We ran DFT (r2SCAN) on CuGa in C2/m and found that its B/G is 2.02, its vl is 4.89 km/s, its S-wave velocity VS is 2.67 km/s, its mean sound velocity vm is 2.98 km/s, its θ_Debye is 369 K and its κ_min is 0.98 W/mK. We ran DFT (r2SCAN) on LiScPdSn in F4̄3m, No. 216 and found that its B/G is 1.79, its vl is 5.08 km/s, its S-wave velocity VS is 2.88 km/s, its mean sound velocity vm is 3.20 km/s, its θ_Debye is 370 K and its κ_min is 0.91 W/mK. We ran r²SCAN+rVV10 on C10H8I3N2Sb in P-1 and found that its B/G is 2.17, its vl is 2.88 km/s, its S-wave velocity VS is 1.54 km/s, its mean sound velocity vm is 1.72 km/s, its θ_Debye is 207 K and its κ_min is 0.54 W/mK. We ran DFT (r2SCAN) on Ba₂Ca₃InAl₅ in P6̄m2, No. 187 (remark: metallic, and in good metals electrons carry most of the heat) and found that its B/G is 1.59, its vl is 4.43 km/s, its S-wave velocity VS is 2.59 km/s, its mean sound velocity vm is 2.87 km/s, its θ_Debye is 281 K and its κ_min is 0.58 W/mK. We ran DFT (r2SCAN) on MgPdPtZn in I4̄m2, No. 119 (remark: metallic, and in good metals electrons carry most of the heat) and found that its B/G is 2.43, its vl is 4.54 km/s, its S-wave velocity VS is 2.34 km/s, its mean sound velocity vm is 2.62 km/s, its θ_Debye is 319 K and its κ_min is 0.86 W/mK. When Zr₆FeZn₅ in Immm, No. 71 is calculated with DFT (r2SCAN) (remark: metallic, and in good metals electrons carry most of the heat), the B/G is 2.56, the vl is 4.89 km/s, the S-wave velocity VS is 2.48 km/s, the mean sound velocity vm is 2.78 km/s, the θ_Debye is 315 K and the κ_min is 0.79 W/mK. We ran DFT (r2SCAN) on SrTiSi₃O₉ in P6̄c2, No. 188 and found that its B/G is 2.00, its vl is 7.79 km/s, its S-wave velocity VS is 4.26 km/s, its mean sound velocity vm is 4.75 km/s, its θ_Debye is 604 K and its κ_min is 1.7 W/mK. We ran DFT (r2SCAN) on Mg₅WIr₆ in Immm, No. 71 (remark: metallic, and in good metals electrons carry most of the heat) and found that its B/G is 1.88, its vl is 4.74 km/s, its S-wave velocity VS is 2.64 km/s, its mean sound velocity vm is 2.94 km/s, its θ_Debye is 357 K and its κ_min is 0.93 W/mK. We ran DFT (r2SCAN) on KB₅O₇(OH)₂ in P2₁/c, No. 14 and found that its B/G is 2.21, its vl is 5.26 km/s, its S-wave velocity VS is 2.79 km/s, its mean sound velocity vm is 3.12 km/s, its θ_Debye is 419 K and its κ_min is 1.2 W/mK. When K₂Cu(C₂O₄)₂·4H₂O in P2₁/c, No. 14 is calculated with r²SCAN+rVV10, the B/G is 2.24, the vl is 4.22 km/s, the S-wave velocity VS is 2.23 km/s, the mean sound velocity vm is 2.49 km/s, the θ_Debye is 340 K and the κ_min is 1.0 W/mK. We ran DFT (r2SCAN) on BeCN₂ in I4̄m2, No. 119 and found that its B/G is 3.20, its vl is 9.10 km/s, its S-wave velocity VS is 4.27 km/s, its mean sound velocity vm is 4.81 km/s, its θ_Debye is 677 K and its κ_min is 2.2 W/mK. When Th2Zn17-type Sm₂Zn₁₇ is calculated with DFT (r2SCAN) (remark: metallic, and in good metals electrons carry most of the heat), the B/G is 1.47, the vl is 4.77 km/s, the S-wave velocity VS is 2.85 km/s, the mean sound velocity vm is 3.15 km/s, the θ_Debye is 375 K and the κ_min is 0.93 W/mK.